Task: estimate the HSE06 result for TaSe2 (tantalum diselenide) (space group R3m).
Answer: theoretical layer band gap 0.66 eV